DFT results

Q: What does r2SCAN+rVV10 give for an 8-layer WSe2 nanosheet with atomic planes ordered AbA BcB CaC AbA BcB CaC AbA BcB from bottom to top (bottom-up stacking notation, uppercase anions) (remark: not checked against measurements)?
A: The interlayer binding energy per interface is 21.99 meV/Å^2.

Task: estimate the DFT-LDA result for 4-layer WS2 with AbA CaC AcA CbC stacking (bottom-up stacking notation, uppercase anions) (remark: not checked against measurements; the LDA lacks long-range dispersion).
Answer: interlayer binding energy per interface 12.28 meV/Å^2